Calculated properties

## monoclinic Zn₂CdHg₂Se₂Te₃ in Cm, No. 8
PBEsol results
excess enthalpy over a mechanical mixture of Cm Cd₃Hg₂Se₂Te₃ and Cm Zn₃Hg₂Se₂Te₃: 1.934 meV/atom